Simulation summary

When Mg15BeO16 (F-43m) is calculated with DFT (LDA), the density is 3.62 g/cm³ and the energy above competing phases is 653 meV/atom.

We ran r2SCAN+rVV10 on dibarium nitride (P-3m1) and found that its density is 4.73 g/cm³, its energy above competing phases is 78 meV/atom, its cohesive energy is 3.64 eV/atom and its states at Fermi level is 0.45 per eV per atom.

We ran DFT-r2SCAN on ErMg8 (P3m1) and found that its density is 2.81 g/cm³, its energy above competing phases is 43 meV/atom and its states at Fermi level is 0.53 per eV per atom.

We ran r2SCAN+rVV10 on tetradymite-type Sb2Te2Se and found that its density is 6.15 g/cm³, its energy above competing phases is -11 meV/atom and its cohesive energy is 2.84 eV/atom.

When Mo3ON (P-3m1) is calculated with DFT-r2SCAN, the density is 8.51 g/cm³, the energy above competing phases is 101 meV/atom, the cohesive energy is 5.65 eV/atom and the states at Fermi level is 0.42 per eV per atom.

When BiInTeO6 (P-31c) is calculated with DFT-r2SCAN, the density is 7.32 g/cm³, the energy above competing phases is 22 meV/atom and the cohesive energy is 4.07 eV/atom.

We ran DFT-r2SCAN on Cu3AsTe4 (P63mc) and found that its density is 6.10 g/cm³, its energy above competing phases is 18 meV/atom, its cohesive energy is 3.01 eV/atom and its states at Fermi level is 0.33 per eV per atom.

We ran DFT-r2SCAN on Ca3Sc9O16 (Pm) and found that its density is 4.00 g/cm³, its energy above competing phases is 32 meV/atom and its states at Fermi level is 0.09 per eV per atom.